stannite Cu<sub>2</sub>GeSe<sub>4</sub>Zn (space group I-42m), +5.4% shear strain between [001] and [100]
functional: r2SCAN
strain energy per atom: 8.290 meV/atom
shear stress τ: 2.261 GPa

anhydrite (CaO<sub>4</sub>S) (space group Cmcm), +1.6% uniaxial strain along [100]
functional: PET-OMat-S (machine-learned potential)
strain energy per atom: 0.975 meV/atom
uniaxial stress (+ tensile, − compressive): 1.446 GPa

wurtzite TeZn, -0.75% biaxial strain in the (10-10) plane
functional: bond-order (force field)
strain energy per atom: 0.888 meV/atom
mean in-plane stress (negative in compression): -0.699 GPa

ordered Sn<sub>0.2</sub>Ge<sub>0.8</sub>S<sub>0.2</sub>Se<sub>0.8</sub> (space group R3m), -2% uniaxial strain along [0001]
functional: SG4
remark: doubtful: it relaxed to a cell whose proportions differ from the given one's by over 8%
strain energy per atom: 1.315 meV/atom
uniaxial stress (+ tensile, − compressive): -0.961 GPa

ordered In<sub>0.5</sub>Al<sub>0.5</sub>P (space group P-4m2), +1.5% biaxial strain in the (110) plane
functional: GFN1-xTB (tight binding)
strain energy per atom: 2.788 meV/atom
mean in-plane stress (negative in compression): 1.242 GPa

KTaO3 (space group Pm-3m), -2.4% uniaxial strain along [001]
functional: LAK
strain energy per atom: 11.22 meV/atom
uniaxial stress (+ tensile, − compressive): -11.38 GPa

Br<sub>5</sub>ILi<sub>2</sub>Te (space group Cm), +2% uniaxial strain along [100]
functional: rVV10
strain energy per atom: 1.139 meV/atom
uniaxial stress (+ tensile, − compressive): 0.621 GPa

ordered Rb<sub>0.5</sub>K<sub>0.5</sub>LiSe (space group P4mm), -3% biaxial strain in the (110) plane
functional: r2SCAN+D3(BJ)
strain energy per atom: 9.694 meV/atom
mean in-plane stress (negative in compression): -2.238 GPa

Pb2Sn2Se2STe (space group Cm), +3% biaxial strain in the (001) plane, other dimensions held
functional: PET-OMat-S (machine-learned potential)
strain energy per atom: 11.68 meV/atom
mean in-plane stress (negative in compression): 1.748 GPa

wurtzite BP, -1.6% uniaxial strain along [11-20]
functional: r2SCAN
strain energy per atom: 4.156 meV/atom
uniaxial stress (+ tensile, − compressive): -7.062 GPa

CoIrMgZr (space group F-43m), +3% biaxial strain in the (110) plane
functional: MACE-MPA-0 (machine-learned potential)
strain energy per atom: 19.23 meV/atom
mean in-plane stress (negative in compression): 6.000 GPa

O<sub>12</sub>Se<sub>3</sub>Te (space group P2), +4.5% shear strain between [001] and [010]
functional: PBEsol
strain energy per atom: 4.970 meV/atom
shear stress τ: 3.152 GPa